Q: What does PBEsol ΔSCF on r2SCAN+rVV10 geometries give for a Hf atom (bonded to 4 Br, and to O and 2 Ru of the surface) of intact adsorbed HfBr4 on Ru(0001), with a quarter layer of O in hcp hollows (2×2) (coverage 0.99 per nm²) (remark: not checked against measurements; partly dissociated, with a bond stretched by over 18%; a bond of the surface opens; less sure for a transition metal in a compound)?
A: The core-level Hf 4f7/2 binding-energy shift (relative to Hf bonded to 4 Br in gaseous HfBr4, after adding the adsorbate-free surface's work function) is -2.67 eV.